DFT results

CeTi2Si2 in I4/mmm, No. 139 | PBE | net moment 0.0 μB/atom
MnFeSb in P6_3mc, No. 186 | r²SCAN | net moment 0.0 μB/atom
tetragonal Na3PS4 in P-421c | PBE | net moment 0.0 μB/atom
Na2MgTe2 in Ibam, No. 72 | r2SCAN+rVV10 | net moment 0.0 μB/atom
LaAlMo2O6 in C2/m, No. 12 | r²SCAN | net moment 0.0 μB/atom
Ti3Cu2Si3 in Cmcm, No. 63 | PBE | net moment 0.0 μB/atom
Ti2Mn3Ge3O in P63/mcm | r²SCAN | net moment 1.2 μB/atom
Mn5Sb2O12 in I4_1/acd, No. 142 | r²SCAN (remark: the magnetic order is undecided) | net moment 0.0 μB/atom
Cs2CoF5 in P4/mmm | r2SCAN+U | net moment 0.0 μB/atom
FeCo3AlSi in Immm, No. 71 | PBE | net moment 1.0 μB/atom
potassium sulfate in Cmc2_1, No. 36 | PBE | net moment 0.0 μB/atom
Mg2ScCr3O8 in C2, No. 5 | r2SCAN+U | net moment 0.0 μB/atom
EuAcBe2Si2 in P6_3/mmc, No. 194 | r²SCAN | net moment 1.3 μB/atom
SmPt2B in P6222 | PBE (remark: 4f moments left out) | net moment 0.0 μB/atom
RuReO6 in R-3, No. 148 | r²SCAN | net moment 0.0 μB/atom
Li5Pt2H10 in P4/m, No. 83 | r²SCAN | net moment 0.0 μB/atom
NaCo3CrS5 in R3m | r²SCAN | net moment 0.0 μB/atom
BaB2Se4 in Cccm, No. 66 | r2SCAN+rVV10 | net moment 0.0 μB/atom
Ni3TlSnS2 in R-3m, No. 166 | r²SCAN (remark: the magnetic order is undecided) | net moment 0.1 μB/atom
KCrF3 in Pnma | r2SCAN+rVV10 | net moment 0.0 μB/atom
La2CeO5 in R-3m, No. 166 | r²SCAN | net moment 0.0 μB/atom
sodium peroxide in P6_3/mmc, No. 194 | PBE | net moment 0.0 μB/atom
gamma-germanium nitride | r²SCAN | net moment 0.0 μB/atom
HfZrN2 in P6_3/mmc, No. 194 | r²SCAN | net moment 0.0 μB/atom